Computed values

Task: estimate the HSE06 result for near-interfacial V_O defect with one H atom added, a-SiO2 on a-InGaZnO4, model #2 (d_int = 3.4 Å (in a-InGaZnO4, from interface #2)) (remark: one site in one model; the passivant doesn't stay bonded at the defect; includes a wider rearrangement of the stack; not checked against measurements).
Answer: binding energy versus interstitial H 5.0 Å into amorphous InGaZnO4, positive if bound, n-type limit with EF at the a-InGaZnO4 CBM 0.56 eV

Task: estimate the HSE06 result for an O vacancy (charge +1; the missing O was bonded to 1 Ga and 2 Zn; nearest metals Ga at 1.8 Å, Zn at 2.0 Å, Zn at 2.7 Å, Zn at 2.8 Å and Zn at 2.8 Å) in amorphous Ga-Zn oxide (Ga:Zn = 1:5) (remark: not checked against measurements; a learned potential made the glass).
Answer: ΔE vs. the mean of the q+1 and q−1 charge states (state q never stable if ΔE > 0) 0.19 eV

Q: What does r²SCAN ΔSCF on r²SCAN+rVV10 geometries give for an O atom (in C3H10HfNO2; bonded to H and Hf; accepting an H bond from O; one of 2 alike) of the adsorbed product of the step O-Hf(NEtMe)2(OH)* + H2O → O-Hf(NEtMe)(OH)2* + HNEtMe (earlier: Hf(NEtMe)4 binds at O-H and loses NEtMe as HNEtMe, then H2O replaces the grafted group's NEtMe with OH, releasing HNEtMe) on α-cristobalite SiO2 (101) with silanol number αOH = 4.9 nm⁻² (single silanols) (areal coverage of 0.61 per square nanometer) (remark: its lab check passed, but had no case like this; the product may have lower forms)?
A: The EB(O 1s) (adsorbate-free surface E_vac = 0, calibrated to one experimental line) is 537.65 eV, the binding energy offset of the oxygen 1s photoemission peak from the substrate's own peak is -0.33 eV, the initial-state O 1s chemical shift referenced to the substrate signal is -0.27 eV and the final-state contribution to the O 1s core-level shift relative to the substrate peak is -0.06 eV.

Task: estimate the r²SCAN+rVV10 result for one Rh atom on free-standing monolayer h-BN with a four-atom hole (one N and its three neighbours) whose 6 rim atoms are replaced by O (where it lands) (remark: this method missed its lab check).
Answer: out-of-plane distance from the center plane of the sheet 1.62 angstrom

Task: estimate the ωB97M-V//ωB97X-D3(BJ) result for the gas-phase dissociative electron attachment e⁻ + Te(tBu) → Te + tBu⁻ (remark: not checked against measurements).
Answer: thermodynamic threshold energy at 0 K 2.12 eV

Task: estimate the r²SCAN+rVV10 result for Ca-doped polar orthorhombic Hf0.5Zr0.5O2 (Pca2₁) with Ca on 3.12% of cation sites and charge-compensating vacancies on 1.56% of O sites (in-plane lattice fixed to the polar phase's (111) plane at -1% biaxial strain, most stable orientation of this phase, one Zr16Hf15CaO63 special quasirandom structure).
Answer: average effective coordination number of O 3.4 and mean O bond length 2.131 angstrom

Q: What does r²SCAN + one-dimensional multiphonon theory with HSE06 coupling give for a nickel substitutional (NiSi) in diamond cubic elemental silicon (M_tot = 0 μ_B at q = 0, M_tot = 1 μ_B at q = -1) (remark: the spin is unsure; the carrier changes its orbital on the way; from an extrapolated curve; such values missed their lab check badly, and real capture can be far faster)?
A: The σn(T = 300 K) for direct multiphonon capture of an electron at a defect of charge 0 is 5.2e-18 cm².

Task: estimate the HSE06 (relaxed in HSE06) result for one F atom replacing one O atom in amorphous In-Ga-Zn oxide (In:Ga:Zn atomic ratio 3:1:1) (O site, originally CN = 3 with r(O–In) = 2.03, 2.06, 2.09 Å) (remark: a learned potential made the glass; not checked against measurements; one site in one model; includes a lasting rearrangement of the glass).
Answer: (+/−) transition level below the conduction band -1.23 eV

Q: What does ωB97M-V//ωB97X-D3(BJ) give for Cl⁻ production by DEA to gas-phase InFCl2 with InFCl as the neutral fragment (remark: not checked against measurements)?
A: The thermodynamic threshold energy at 0 K is 0.07 eV.

Q: What does LAK with a full core hole on r²SCAN geometries give for an O atom (of a hydroxyl; neighbours Ga at 2.01 Å (which has 4 O), Zn at 2.07 Å (4 O), In at 2.27 Å (5 O); H at 1.013 Å; 1.01 Å from the defect) at interstitial H (charge +1; as a hydroxyl; nearest metals Ga at 2.4 Å, In at 2.6 Å, In at 2.6 Å, Zn at 2.7 Å and Zn at 2.9 Å) in amorphous phase of In-Ga-Zn-O with 1:3:6 cation stoichiometry (remark: such values missed their lab check; a learned potential made the glass)?
A: The O K-edge absorption onset shift relative to the same atom without the defect is 2.05 eV and the O K-edge XAS spectral centroid relative to that of the same atom in the absence of the defect is 0.96 eV.

Task: estimate the RPBE on rescaled PBEsol geometries result for the Mn impurity on the (110) surface of cubic Mo (molybdenum) in Im-3m (Mn embedded in the topmost layer at the base of the step, replacing one Mo, Mn–Mn spacing 8.1 Å along the step, steps running along [1-11] between 11.5 Å terraces on non-reconstructed vicinal (5 4 -1)).
Answer: Mn magnetic moment 2.6 μ_B

Task: estimate the PBEsol result for CrB-type vanadium monoboride (r2SCAN cell and atomic positions, with b > a > c).
Answer: resistivity–mean free path product for transport along a, constant-λ approximation 17.3 ×10⁻¹⁶ Ω m², resistivity–mean free path product for transport along b, constant-λ approximation 11.4 ×10⁻¹⁶ Ω m², ρ₀λ product along c (constant mean free path approximation) 11.4 ×10⁻¹⁶ Ω m² and resistivity-mean free path product ρλ in the constant-λ approximation (from the orientationally averaged conductivity) 12.9 ×10⁻¹⁶ Ω m²